DFT results

According to DFT-r2SCAN, intermetallic MgMoPd6 (#123) has an elastic tensor component C11 of 261 GPa, an elastic tensor component C12 of 140 GPa, an elastic tensor component C13 of 135 GPa, an elastic tensor component C33 of 246 GPa, an elastic tensor component C44 of 102 GPa and an elastic tensor component C66 of 110 GPa.